Computed values

| Crystal | Space group | System | observed | Method | Remark | Result |
|---|---|---|---|---|---|---|
| Nb<sub>5</sub>Mo<sub>4</sub> | P-3m1 | - | - | GGA-PBEsol | - | Debye temperature Θ<sub>D</sub> from the average sound velocity 388.0 K |
| LaCo4B | P6/mmm | spins ferromagnetic | LaCo4B (CeCo4B type, P6/mmm): saturation moment per atom 0.533 μB | GGA-PBEsol | - | magnetization M 0.56 μ_B/atom |
| MnFePtNi<sub>9</sub> | P4mm | -3.6% biaxial strain parallel to (001) | - | GGA-PBEsol | - | cell length a 3.410 Å; lattice constant c 11.02 Å; ρ<sub>calc</sub> 10.81 g/cm^3; avg. NN distance r<sub>NN</sub> 2.411 Å; minimum distance from Ni to its nearest neighbors 2.411 Å; maximum distance from Ni to its first-shell neighbors 2.573 Å |
| TaPd | P4/nmm | uniaxial strain ∥ [100]: +2%, transverse dimensions constant | - | r²SCAN | - | avg. NN distance r<sub>NN</sub> 2.716 Å; minimum distance from Ta to its nearest neighbors 2.716 Å; maximum distance from Ta to its first-shell neighbors 3.357 Å |
| Ge<sub>2</sub>PbS<sub>3</sub> | P-3m1 | - | - | TASK | - | harmonic average of the effective mass of holes over crystal directions 0.079 m₀ |
| Be<sub>2</sub>HgZn<sub>2</sub>Se<sub>5</sub> | R3m | +0.75% uniaxial strain parallel to [11-20] | - | r²SCAN | - | cell length a 3.918 Å; lattice constant c 48.92 Å; ρ<sub>calc</sub> 5.671 g/cm^3; avg. NN distance r<sub>NN</sub> 2.352 Å; minimum distance from Hg to its nearest neighbors 2.600 Å; maximum distance from Hg to its first-shell neighbors 2.624 Å |
| Ta<sub>5</sub>Ag | C2/m | - | - | HISS | - | average volume per atom 18.0 Å³/atom |
| Ti<sub>4</sub>SnS<sub>10</sub> | C2/m | - | - | rev-vdW-DF2 | doubtful: the gap is so narrow that the bands may be crossed or inverted | theoretical smallest valence-to-conduction band gap at the same k-point 0.208 eV |
| Ca<sub>3</sub>Al<sub>3</sub>Sn<sub>2</sub>TaO<sub>14</sub> | P321 | - | - | r²SCAN | - | average volume per atom 12.8 Å³/atom |
| C4H10Se | P1 | +0.5% biaxial strain in the (010) plane | - | r2SCAN+D3(BJ) | doubtful | lattice parameter b 5.306 Å; lattice constant c 10.62 Å |
| L21 TaCo<sub>2</sub>Al | - | -1% biaxial strain parallel to (001) | - | EAM (force field) | - | average volume per atom 13.8 Å³/atom |
| KTlIn<sub>2</sub>ICl<sub>3</sub> | Pm | - | - | GGA-PBEsol | - | ρ<sub>calc</sub> 4.753 g/cm^3; avg. NN distance r<sub>NN</sub> 2.994 Å; cell length a 6.538 Å; lattice parameter b 4.689 Å; lattice constant c 8.685 Å; angle between the a and c axes of the conventional cell 112.0 degrees |
| MnCoZrSi<sub>2</sub> | I-4m2 | - | - | RPA@PBEsol | doubtful: it includes the strain energy of another functional's geometry | formation energy -0.59 eV atom⁻¹ |
| indium(II) telluride | Fm-3m | - | - | r2SCAN-L | - | average DOS within approximately ±0.2 eV of the Fermi level 0.527 states/eV per atom; mean carrier speed at the Fermi energy 8.557 10⁵ m/s |
| Ni<sub>2</sub>Pt<sub>7</sub> | Fmmm | - | - | r²SCAN | doubtful | Poisson's ratio from the Hill-averaged bulk and shear moduli 0.388; polycrystalline longitudinal elastic wave velocity v<sub>l</sub> 4.190 km s⁻¹; v<sub>t</sub> (polycrystal) 1.792 km s⁻¹; Debye temperature Θ<sub>D</sub> from the average sound velocity 247.7 K |
| Ba<sub>2</sub>ZnSeO<sub>6</sub> | Fm-3m | +2.4% uniaxial strain parallel to [001] | - | r2SCAN+D3(BJ) | doubtful: the gap is so narrow that the bands may be crossed or inverted | theoretical energy band gap 0.04 eV |